DFT results

CrTe4V2 (Cm) by BEEF-vdW => magnetic moment 0.4 μB per atom
GeO6Sr2V (Fm-3m) by HSE => magnetic moment 0.1 μB per atom